formula	space group	theory	ε_misfit for the best simple lattice match to GaAs(111) without symmetry breaking [%]
SrCuAlSi₂S₇	P3₁, no. 144	r²SCAN	2.2